First-principles data

According to r²SCAN, interstitial H near the interface of nitrided SiO2 on the polar faces of 4H-SiC (1.2 Å into the amorphous SiO2 from interface 2, the C face, (000-1), of 4H-SiC against nitrided SiO2, bonded to 1 N at charge +1, bonded to 1 O at charge -1) (remark: one site in one model; a metastable level in HSE06; the H stays a proton, with its electrons on the stack's own atoms; its depth differs with its charge; the same calculation in HSE06 missed its lab check) has a trap energy ET − EV for the +1/0 transition, with EV of 4H-SiC of 1.75 eV.
According to r2SCAN+rVV10, a free-standing (100) film of 6 cation layers cut from antipolar orthorhombic (Pbca) HfO2 (indexed on a 10.0 × 5.2 × 5.0 Å cell, at -1.5% biaxial strain, bare) (remark: not checked against measurements) has a mean M–(μ_2-O) bond distance on the face with the higher vacuum energy level of 2.02 Å, an average Bader charge of O bonded to 2 cations at the surface with the higher vacuum level of -1.27 e, a mean M–(μ_3-O) bond distance on the face with the higher vacuum energy level of 2.07 Å, an average Bader charge of O bonded to 3 cations at the surface with the higher vacuum level of -1.30 e, a mean M–(μ_4-O) bond distance on the face with the higher vacuum energy level of 2.19 Å and an average Bader charge of O bonded to 4 cations at the surface with the higher vacuum level of -1.34 e.
According to LAK + Boltzmann transport with a constant mean free path, LuMo6S8 [R-3] (structure optimized with r2SCAN) (remark: the same calculation in r2SCAN missed its lab check; so anisotropic that a polycrystal's value can lie far from the mean) has an ordinary low-field Hall coefficient RH for B ∥ a at 295 K (negative for electrons) of 12.0 ×10⁻¹⁰ m³/C, a low-field ordinary Hall coefficient RH at 295 K for B ∥ c of 24.6 ×10⁻¹⁰ m³/C and a direction-averaged initial slope dρ_H/dB of the ordinary Hall resistivity at 295 K (negative if electron-like) of 16.2 ×10⁻¹⁰ m³/C.
According to r²SCAN, interstitial C at the asymmetric 53° grain boundary (12 -10 -2 3)/(-4 -6 10 13) in hcp Ru (site ranked 37 of 123 from the most stable by a learned potential, 0.77 solute atoms per nm²) has a nearest-neighbor C-Ru distance (shortest) of 1.91 Å, a net atomic charge of the C solute from Bader analysis of -0.78 e and an atomic volume of the C solute (Voronoi) of 9.9 Å3.
According to transition-state theory on rev-vdW-DF2//r2SCAN+rVV10, the etch step CHF3(g) → CHF (on 3 Ti) + 2 F (each on 3 Ti) (CHF3 breaking its C-F bond) on clean (0001) surface of titanium (1.19 nm² surface cell) (remark: not checked against measurements; its electronic state is in doubt; r2SCAN+rVV10's magnetism here may be an artefact) has a log10(rate/s⁻¹) per free site, from the gas at 1 Torr and 25 °C of 0.3, a log10(rate/s⁻¹) per free site, from the gas at 1 Torr and 250 °C of 1.4, a log10(rate/s⁻¹) per free site, from the gas at 1 Torr and 600 °C of 2.2, a lg(k/s⁻¹) at 25 °C, reactant already adsorbed of 8.0 and a lg(k/s⁻¹) at 250 °C, reactant already adsorbed of 9.9.
At the r²SCAN level, Ni at the coincidence interface of Rh(111) with O-terminated α-quartz SiO2(0001) (one solute atom per 0.81 nm², matched at 13:4 surface cells, rotated by 13.9°, SiO2 strained by -1.5% and -1.5%) (remark: this method missed its lab check; an idealized interface, with no sites tried inside the SiO2; the host has moments that may be an artifact; the fracture surfaces are metastable; the bare oxygen-rich face may have a lower form) shows a Rice-Wang strengthening energy per solute atom (positive = strengthening, negative = embrittling), solute remaining on the Rh surface of -0.19 eV and a W_sep(segregated) − W_sep(clean), solute on the Rh free surface of -0.04 J/m2.
According to HSE06-D3(BJ)//r2SCAN+rVV10 with a CCSD(T) cluster correction, the etch step (*O)Si(OH)3 + H2O(g) → *OH + Si(OH)4(g) (H2O breaking the last Si-O back bond; once the site has reacted with 2 H2O) on a-SiO2 (4.1 OH/nm²) (four-coordinate Si site, Si-O = 1.62/1.63/1.63/1.63 Å in the initial state, 1.63 Å bond dissociates, 1.45 nm² periodic cell) (remark: r2SCAN+rVV10 missed its lab check on barriers; a higher saddle may lie on the way; one patch of a glass that a learned potential made; one site of one small amorphous model; the surface is metastable, as it has a lower form) has an E_act (adsorbed reactants → TS) of 1.79 eV, a TS energy relative to isolated reactants of 1.17 eV and a backward barrier from the surface-bound products of 1.10 eV.
At the optB88-vdW//rev-vdW-DF2 level, the reaction IrF6* + H* → IrF5* + HF* on Ir(111) (remark: this method puts whole depositions too far uphill) shows a reaction energy with each species adsorbed separately of -0.56 eV.
According to rev-vdW-DF2, W in place of one Cu atom 4.1 Å below the Cu(111) surface has a z(W) − z(top atoms of clean surface) of -4.09 Å, a deviation of the tungsten atom from the regular lattice position of 0.06 Å, a W–Cu NN distance of 2.57 Å, a q_Bader(W) of 0.51 e and a Δr_max (host atoms) of 0.09 Å.
At the LDA level, AP-stacked bilayer HfSe2 along the sliding path from AbC AcB to AbC BaC (compressed along the stacking direction at 8 GPa, stacking written bottom first, anions in caps) (remark: the same calculation in r2SCAN+rVV10 missed its lab check) shows a width of a shear domain wall in the Frenkel–Kontorova model of 2.11 nm.
At the r2SCAN+rVV10 level, the reaction SiMe3(OMe) → C4H11OSi* + H* (by C-H scission; SiMe3(OMe) = methoxytrimethylsilane) on bare Mo(110) (1.12 nm² cell) shows a C–H separation at the saddle point for the bond that breaks of 1.45 Å, a lower bound on the saddle-point imaginary frequency of 1123 cm⁻¹ and a zero-point energy correction to the transition-state energy relative to the separated reactants of -0.17 eV.
According to r2SCAN+rVV10, a (110) superlattice of perovskite SrTiO3 and LaAlO3 (2 and 2 cation planes in turn, stress-free, space group P2/m) (remark: not checked against measurements) has an average bond length dav of Al of 1.911 Å, a shortest Al bond length of 1.894 Å, an ECN of Al of 6, a maximum atomic displacement of Al relative to its ideal position of 0.02 Å and a maximum atomic displacement of O relative to its ideal position of 0.21 Å.
According to LAK on r2SCAN geometries, an O atom (bonded to 1 Ga and 2 Zn; 3.68 Å from the defect) at interstitial H (charge -1; as a hydroxyl; nearest metals Ga at 2.3 Å, Zn at 2.4 Å, Zn at 2.7 Å, Ga at 2.8 Å and In at 2.9 Å) in InGaZnO4 (amorphous, low density, 5.53 g/cm³) (remark: such values missed their lab check; a learned potential made the glass; metals trap two of the electrons, and in HSE06 such forms are almost never as stable as charge +1) has a C_Q (e²qQ/h) of ¹⁷O of 5.27 MHz.
According to rev-vdW-DF2, the reaction SiI2N(CH3)2* → SiIN(CH3)2* + I* on Si-terminated TiSi(210) (axes b < c < a) (remark: not checked against measurements) has a reaction energy with each species adsorbed separately of -0.29 eV.
According to r2SCAN-D4//ωB97X-D3(BJ), the gas-phase dissociative electron attachment e⁻ + SiH(NHtBu) → Si(NHtBu) + H⁻ (remark: not checked against measurements) has a thermochemical reaction threshold ΔE(0 K) of 2.39 eV.
At the RPBE//rev-vdW-DF2 level, F loss from SiF4* to form SiF3* and F* on the Si-terminated (112) facet of tetragonal-phase MoSi2 already carrying 7.3 Si adatoms per nm² (surface cell area 1.24 nm²) (remark: the search may have missed a lower arrangement of the layer) shows a transition-state energy relative to the gas-phase reactant of 1.07 eV and a ΔEa,app (covered − clean), with gas-phase reference states of -0.16 eV.
According to DD-RSH-CAM + a hydrogenic model with r2SCAN's band mass, a nitrogen interstitial defect (N_i) in romarchite (SnO) (remark: an unsure finite-size correction; a lower state may be missing; the host's gap may be too wide; this method missed its lab check) has a (0/-1) level relative to the valence band maximum of 0.11 eV and a (0/-1) level's depth below the conduction band minimum of 0.39 eV.
At the RPBE ΔSCF on r2SCAN+rVV10 geometries level, an F atom (bonded to Hf) of intact adsorbed HfF4 on TiN(111), with a full layer of O in the places of the next N, and H on one O in three (coverage 1.08 per nm²) (remark: its lab check passed, but had no case like this; an idealized termination; the hole is probably overscreened in this small cell; a charge-transfer final state, so the main line may lie higher) shows a F 1s core-level binding energy relative to EF (calibrated against one experimental peak) of 685.27 eV.
At the LDA level, the anatase polymorph of TiO2 with 1 O-site vacancy and substitution of 2 Ti by Al per 8 formula units (lowest-energy configuration found, relaxed to zero stress, space group P-1, parent anatase axes with a ≤ b, single domain at 0 K and constant strain) (remark: the same calculation in r2SCAN+rVV10 missed its lab check; the anatase cell is partly reconstructed; a lower form of the anatase cell exists; its symmetry isn't settled) shows a lowest principal static k-value of 14.9, an intermediate principal static relative permittivity of 19.2 and a highest principal value of the static permittivity tensor of 21.9.
At the r2SCAN on r2SCAN+rVV10 geometries level, a Sn atom (in C4H12N2Sn; bonded to 2 N, and to 2 Cl of the surface) of reacted Sn(NMe2)4 (split into C4H12Cl2N2Sn (with Cl2 from the slab, with no bond to the surface) and 2 × C2H6N (on Si)) on Cl-terminated Si(100)-(2×1) (one Cl per dimer atom) (surface concentration Γ = 0.85 nm⁻²) (remark: other products may be lower) shows a ground-state Bader charge of Sn of 2.05 e.
At the LAK + Landauer transport level, the Σ5 (001) twist grain boundary in C11b WSi2 (remark: the same calculation in r2SCAN missed its lab check on pure metals' clean boundaries; a lower structure may exist; sensitive to the cell, as the crystal has few channels) shows a RA of 18.7 fΩ m², a mean electron reflectivity of 70.3 % and an areal Landauer conductance of 0.03764 ×10¹⁵ S/m².
According to RPBE//rev-vdW-DF2, CH2CHCHCH2O* dissociation to CH2CHCHCH2* + O* at the (111) surface of rhodium (remark: not checked against measurements) has a reaction energy with each species adsorbed separately of -0.62 eV.
At the HSE06 on r2SCAN geometries level, an O atom (bonded to 2 Ga at 1.79 to 1.81 Å) in amorphous indium gallium oxide with an atomic In:Ga ratio of 1:5 (no defects, quench #1) (remark: such values missed their lab check; a learned potential made the glass) shows a C_Q (e²qQ/h) of ¹⁷O of 5.48 MHz.
According to r2SCAN+rVV10, tetragonal-phase (P4mm) BaTiO3(001) with RuO2-terminated SrRuO3(001) top and bottom contacts shorted together (17 cation planes thick, ending in BaO, at -3% biaxial strain, cubic perovskite SrRuO3 strained to fit the film, abrupt single-domain model, at the interface that the polarization points away from) (remark: not checked against measurements) has a film–electrode spacing, measured from the outermost cations to the first electrode plane of 2.19 Å, a buckling Δz of the first electrode plane of 0.11 Å, a QTAIM charge per unit area on the closer half of the electrode of -0.74 e/nm², an average Bader charge of the film's outermost O atoms of -1.17 e and a largest outward offset of the film's O from its terminal cation layer of 0.15 Å.